First-principles data

When Hg7 Se6 Te1 [R3m, No. 160] (pressure: 2 GPa) is calculated with r2SCAN (remark: without LO-TO splitting), the maximum zone-center phonon frequency (no LO-TO splitting) is 185 cm^-1.
When Bi1 Sb1 Se1 Te2 [P2/m, No. 10] (uniaxially strained by +1.5% along [010]) is calculated with r2SCAN+D3(BJ) (remark: without LO-TO splitting), the maximum zone-center phonon frequency (no LO-TO splitting) is 170 cm^-1.
We ran PET-OMAD-S (machine-learned potential) on PbZnS2 [Pmn21] (remark: without LO-TO splitting) and found that its maximum zone-center phonon frequency (no LO-TO splitting) is 335 cm^-1.
We ran r2SCAN on Cd5 S5 Se1 Zn1 [P3m1, No. 156] (remark: without LO-TO splitting) and found that its maximum zone-center phonon frequency (no LO-TO splitting) is 319 cm^-1.
We ran MEAM (force field) on Cu3Au-type MnNi3 (+2% uniaxial deformation along [001], cell otherwise fixed) (remark: without LO-TO splitting) and found that its maximum zone-center phonon frequency (no LO-TO splitting) is 307 cm^-1.
We ran r2SCAN on Ge1 Ti5 [Cmmm, No. 65] (keeping the Ti5Sn lattice) (remark: without LO-TO splitting) and found that its maximum zone-center phonon frequency (no LO-TO splitting) is 261 cm^-1.
When C1 Ge11 [P3m1, No. 156] is calculated with PBEsol (remark: without LO-TO splitting), the maximum zone-center phonon frequency (no LO-TO splitting) is 605 cm^-1.
We ran PBEsol on L12 TaRh3 [Pm-3m] (remark: without LO-TO splitting) and found that its maximum zone-center phonon frequency (no LO-TO splitting) is 229 cm^-1.
When La2 Ni1 Te1 [R-3m, No. 166] (keeping the La2PtTe lattice) is calculated with HSE03 (remark: without LO-TO splitting), the maximum zone-center phonon frequency (no LO-TO splitting) is 133 cm^-1.
When MgHgTe2 [C2/m] is calculated with r2SCAN (remark: without LO-TO splitting), the maximum zone-center phonon frequency (no LO-TO splitting) is 226 cm^-1.
We ran HISS on CdSiN2 [I-42d] (remark: without LO-TO splitting) and found that its maximum zone-center phonon frequency (no LO-TO splitting) is 957 cm^-1.
When SnSi5 [I-4m2] (at 3 GPa) is calculated with PBEsol (remark: without LO-TO splitting), the maximum zone-center phonon frequency (no LO-TO splitting) is 496 cm^-1.